Computed values

* 8-formula-unit BaTiO3 perovskite supercell with 7 Ca substituted for Ba, single SQS, zero stress, space group Pm, pseudocubic axes a ≤ b ≤ c: r²SCAN+rVV10 (remark: not checked against measurements; the perovskite cell's tilts and polarity may come from its cation order) maximum lattice angle deviation from 90° 0.2 deg